Calculated properties

r2SCAN+rVV10 gives rhombohedral Sn4Bi (space group R-3m) an electrons per atom (filled shells, Bi 6p) of 3.0 and a band centre from the Fermi level (filled shells, Bi 6p) of -3.08 eV. r2SCAN+rVV10 gives Cs2LaPuSe4 (space group P2/m) an electrons per atom (filled shells, Cs 5p) of 6.0, a band centre from the valence band top (filled shells, Cs 5p) of -9.01 eV, an electrons per atom (filled shells, La 5d) of 1.7, an electrons per atom (filled shells, La 4f) of 0.2, a band centre from the valence band top (filled shells, La 4f) of -1.66 eV and an electrons per atom (filled shells, Pu 6d) of 2.0. r²SCAN gives orthorhombic AgScF4 (space group Cmmm) an electrons per atom (filled shells, Ag 4d) of 9.9, a band centre from the valence band top (filled shells, Ag 4d) of -0.79 eV, an electrons per atom (filled shells, Sc 3d) of 1.0, a band centre from the valence band top (filled shells, Sc 3d) of -5.07 eV, an electrons per atom (filled shells, F 2p) of 5.6 and a band centre from the valence band top (filled shells, F 2p) of -4.37 eV. r²SCAN predicts that tetragonal Hf2Ni2AlBi (space group I-42d) has an electrons per atom (filled shells, Hf 5d) of 3.1, a band centre from the valence band top (filled shells, Hf 5d) of -2.07 eV, an electrons per atom (filled shells, Ni 3d) of 8.8, a band centre from the valence band top (filled shells, Ni 3d) of -2.12 eV, an electrons per atom (filled shells, Al 3p) of 2.6 and a band centre from the valence band top (filled shells, Al 3p) of -2.00 eV.